{"formula": "tetragonal Heusler FeRh₂Sn", "xc": "r2SCAN", "average volume per atom [Å3/atom]": 14.9}